Computed values

AlAg3Te3 in C222_1 / r2SCAN+rVV10 / net magnetization 0.00 μ_B/atom
stibioclaudetite (SbAsO3) in P21/c / r2SCAN+rVV10 / net magnetization 0.00 μ_B/atom
LiBTe2 in I-42d / DFT-HSE06 / net magnetization 0.00 μ_B/atom
GaZn2CuTe4 in I-42m / DFT-r2SCAN / net magnetization 0.00 μ_B/atom
RuLaSi3 in Cmmm / DFT-r2SCAN / net magnetization 0.00 μ_B/atom
PbHfB2O6 in R-3 / DFT-r2SCAN / net magnetization 0.00 μ_B/atom
W9C4 in R32 / DFT-r2SCAN / net magnetization 0.00 μ_B/atom
Ca3Si2C2 in Cmmm / DFT-HSE06 / net magnetization 0.00 μ_B/atom
Ga6Ru9Fe2Ta in P-31m / DFT-r2SCAN / net magnetization 0.00 μ_B/atom
Cr2Mn2Ni2O9 in P-3c1 / r2SCAN+U / net magnetization 0.00 μ_B/atom
Be2RuYB2 in Pbam / DFT-r2SCAN (remark: the magnetic order is undecided) / net magnetization 0.00 μ_B/atom
β-titanium(III) chloride / r2SCAN+U+rVV10 / net magnetization 0.00 μ_B/atom
PTeI in R3m / HSE06+D3 / net magnetization 0.00 μ_B/atom
Ca2Al2O5 in Ima2 / DFT-r2SCAN / net magnetization 0.00 μ_B/atom
Rh2Ir in Cmcm / DFT-r2SCAN / net magnetization 0.00 μ_B/atom
Nb3HfC3N in P4mm / DFT-r2SCAN / net magnetization 0.00 μ_B/atom
BOF (boron oxyfluoride) in Pca2_1 / DFT-r2SCAN / net magnetization 0.00 μ_B/atom
CdAg2GeS4 in Pmn2_1 / HSEsol / net magnetization 0.00 μ_B/atom
Sn2LaPbKTe5 in R3m / HSE06+D3 / net magnetization 0.00 μ_B/atom
V2MgO4 in I4_1/amd / DFT-r2SCAN / net magnetization 0.00 μ_B/atom
PdCa9 in P-31m / DFT-r2SCAN / net magnetization 0.00 μ_B/atom
TiCrO2N in Cc / DFT-r2SCAN / net magnetization 0.00 μ_B/atom
OsRuMnV in F-43m / DFT-r2SCAN / net magnetization 1.00 μ_B/atom
CaLaRu in P4/mmm / DFT-r2SCAN (remark: the magnetic order is undecided) / net magnetization 0.06 μ_B/atom
FeCaN in P4_2/mmc / DFT-r2SCAN / net magnetization 0.00 μ_B/atom
Bi4Ba3O12 in Im-3m / DFT-r2SCAN / net magnetization 0.00 μ_B/atom
Bi2OS2 in P4/nmm / HSE06+D3 / net magnetization 0.00 μ_B/atom
AsCl5 in Pmmn / rev-vdW-DF2 / net magnetization 0.00 μ_B/atom
AuY4N3 in R-3m / DFT-PBEsol (remark: the magnetic order is undecided) / net magnetization 0.10 μ_B/atom
SnSb2F12 in Pa-3 / HSE06+D3 / net magnetization 0.00 μ_B/atom
CaBe3O4 in P-62c / DFT-r2SCAN / net magnetization 0.00 μ_B/atom
CaSn(CO3)2 in P1 / DFT-HSE06 / net magnetization 0.00 μ_B/atom